DFT (LDA) predicts that PtCd2 (Cmcm) (remark: doubtful: it includes the strain energy of another functional's geometry) has a formation energy from the elements of -0.2 eV/atom.